r2SCAN+rVV10 run on the 180° domain wall on (010) in polar orthorhombic (Pca21) HfO2, with the tetragonal pattern reversed and the polar layers in register, which is locally Pbca, strained across the polar axis by 0% along a and -1.5% along b finished: average hafnium bond length within a domain = 2.137 Å, mean bond length d_av of Hf in the domain-wall layer = 2.135 Å, avg. Hf bond length, DW migration TS = 2.125 Å